Computed values

crystal, space group, case, theory, remark, result
amorphous Al2O3 on amorphous InGaZn4O7, -, "added N atom (bonded to 2 Ga at 1.90 Å, 1 Al at 1.90 Å and 1 Zn at 2.06 Å; 0.9 Å into the amorphous InGaZn4O7 from the interface) at an O vacancy with added N (charge -1; 0.9 Å into the amorphous InGaZn4O7 from the interface) in a stack", r2SCAN ΔSCF on HSE06 geometries, atoms' shifts narrowly missed their lab check; one small model of the interface, N 1s core-level binding energy referenced to the a-InGaZn4O7 VBM (calibrated against one experimental line) 394.73 eV
4H-SiC, P63mc, "Al on Si's site next to B on C's site, in its lowest form at each charge", DD-r2SCAN, not checked against measurements, "V_rel (q = +4, E_F = VBM) 0.5 Å3; relaxation volume ΔV_rel of the +4 charge state, Fermi energy at the conduction band edge 2.5 Å3; strain derivative of the defect formation energy, dE_f/dε, for biaxial tension in the (001) plane, q = +4, E_F at the VBM -147 meV/%; slope of defect formation energy vs. tensile strain, uniaxial stress along [100], charge +4, Fermi level at the valence band edge -58 meV/%"
α-quartz silica, -, "germanium replacing silicon adjacent to potassium in an interstitial position, charge 0, spin 1/2, about C1 symmetry, nucleus: O with 1 Si at 1.60 Å, 1 Ge at 1.83 Å and 1 K at 2.88 Å, 1.83 Å from the atom with the most spin", HSE, this charge is never the stable one, isotropic part of the ¹⁷O hyperfine tensor -19.4 MHz; anisotropic ¹⁷O hyperfine coupling constant b (A∥ = a + 2b) -3.98 MHz; ¹⁷O C_Q -5.73 MHz; η 0.59; Voronoi atomic spin population ρ 0.022 electrons; atomic s spin population ρ_s (PAW sphere) 0.002 electrons
gas-phase dissociative ionization e⁻ + BMe2Ph → BMe2⁺ + Ph + 2 e⁻, -, -, r2SCAN-D4//ωB97X-D3(BJ), not checked against measurements, thermochemical reaction threshold ΔE(0 K) 10.71 eV
polar o-phase (Pca21) Hf0.5Zr0.5O2 (111) layer between two grounded Rh (111) contacts, -, "6 cation planes thick, ordered alloy, fcc Rh strained to fit the film, abrupt single-domain model, polarization counted from cubic fluorite, with 1/2 O removed and 1/2 N added for each outermost cation at its top interface, polarized away from the top interface", TASK on r2SCAN+rVV10 geometries, the same calculation in HSE06 missed its lab check, conduction-band offset from the electrode Fermi level (P away from the interface) 2.22 eV; Φ_n (P pointing toward the interface) 2.58 eV; hole barrier height for polarization directed away from the interface 3.10 eV; depth of the valence-band maximum below the electrode Fermi level (P toward the interface) 2.74 eV
As substituting for Si at the metastable form of the coincidence interface of C54 TiSi2(001) with N-terminated wurtzite AlN(000-1), -, "1 solute per 0.79 nm², 4:9 surface-cell coincidence, twist 0.1°, AlN strain 2.5% and 1.9%, axes set so that a < b < c", RPBE, "not checked against measurements; an idealized interface, with no sites tried inside the AlN; the clean interface may be only metastable", "ΔE_seg for the lowest-energy segregation site, bulk TiSi2 substitutional reference (negative = attractive) -0.16 eV"
initially clean Al(111) surface with O at a coverage of 10.9 × 10¹⁴ cm⁻², -, "recoil ejection of O from the surface, 0.83 nm² slab at 0 K, O launched at 10.81 eV along the outward normal from 0.02 Å below the top atom, 3 bonds to substrate Al, single run", r2SCAN molecular dynamics, -, backward pull on the O atom 57.97 fs into the trajectory 0.52 eV/Å; backward pull on the O atom 73.2 fs into the trajectory 0.34 eV/Å
gas-phase dissociation GaMe3(thf)⁺ → GaMe2(thf)⁺ + CH3, -, thf: tetrahydrofuran, ωB97M-V//ωB97X-D3(BJ), not checked against measurements, fragmentation energy at 0 K 0.38 eV
"(CH3)3CNH2* on F-precovered Mo(110), 10.7 F nm⁻²", -, surface cell area 1.12 nm², optB88-vdW//rev-vdW-DF2, "the same calculation in rev-vdW-DF2 missed its lab check on clean surfaces; the layer rearranges into a higher form than its reference, and a lower one may exist; the layer has a lower arrangement that the search missed", energy of adsorption (negative = exothermic) -1.70 eV; change in adsorption energy relative to the clean surface (positive = weaker binding) -0.29 eV
baddeleyite-type hafnium oxide, -, "selenium replacing oxygen, charge -1, spin 1/2, on the O site with 3 Hf at a mean 2.08 Å, about C1 symmetry, nucleus: O with 4 Hf at 2.13 to 2.27 Å, 2.13 Å from the atom with the most spin", HSE, -, smallest-magnitude principal value of the ¹⁷O hyperfine tensor 5.95 MHz; oxygen-17 hyperfine interaction tensor eigenvalue with the middle absolute value 8.57 MHz; oxygen-17 hyperfine interaction tensor eigenvalue farthest from zero -11.7 MHz; core-polarization contribution to the ¹⁷O isotropic hyperfine coupling constant 2.86 MHz
the product complex of the gas-phase ligand exchange Hf(N(CH3)2)3Cp + Si2H6 → HfH(N(CH3)2)2Cp + CH3N(CH3)SiH2SiH3, -, singlet, r2SCAN-D4//ωB97X-D3(BJ), not checked against measurements, "H(298 K) − ΣH(free reactants, 298 K) 12.3 kJ mol⁻¹"
conversion of adsorbed Ir(acac)3 into adsorbed Ir(acac)2 plus adsorbed acac on Ir(211) covered beforehand with 5.5 NH per nm², -, "1.82 nm² cell, acac: acetylacetonate", harmonic transition-state theory on optB88-vdW//rev-vdW-DF2, "the same calculation in rev-vdW-DF2 missed its lab check on clean surfaces' barriers; the layer rearranges into a higher form than its reference, and a lower one may exist; the search may have missed a lower arrangement of the layer; DFT didn't follow the whole path; may be too fast, as any rise to the separated fragments isn't counted", "base-10 logarithm of the forward reaction rate constant in s⁻¹ at 200 °C -4.7; base-10 logarithm of the forward reaction rate constant in s⁻¹ at 300 °C -1.4; base-10 logarithm of the forward reaction rate constant in s⁻¹ at 400 °C 1.0; common logarithm of the reaction probability per surface collision from the gas phase at 300 °C, layer blocking not included -10.6"